Computed values

When HfZrNb$_{2}$N$_{4}$ in P3m1 is calculated with mBEEF, the density of states within about 0.2 eV of the Fermi level is 0.297 states/eV per atom.
We ran EAM (force field) on CoAu7 in I4/mmm (remark: not the ground state) and found that its elastic constant C44 is 49.29 GPa, its Poisson's ratio (Hill average) is 0.409, its longitudinal speed of sound in a polycrystal is 3.447 km/s, its transverse speed of sound in a polycrystal is 1.352 km/s and its elastic Debye temperature is 180.2 K.
When BaCa$_{2}$Cu$_{2}$In$_{2}$ in R-3m is calculated with r2SCAN, the density is 4.637 g/cm³, the mean distance to the nearest neighbour is 2.966 Å, the lattice constant a is 4.672 Å, the lattice constant c is 32.64 Å and the mean distance from the In site to its 3 nearest neighbours is 2.697 Å.
We ran CHGNet 0.3.0 (machine-learned potential) on TaMoAuAl5 in Pmm2 (-0.5% biaxial strain in the (100) plane) (remark: doubtful: it relaxed to a cell whose proportions differ from the given one's by over 8%) and found that its volume is 15.8 Å³/atom.